[DFT-HSE06] Bi on S's site in free-standing monolayer 2H-MoS2 (remark: a lower bound, as the guest's own compounds aren't counted; not checked against measurements): formation enthalpy of the neutral defect in the Mo-rich limit, with the Bi chemical potential set by solid Bi = 1.13 eV, formation enthalpy of the neutral defect in the S-rich limit, with the Bi chemical potential set by solid Bi = 2.59 eV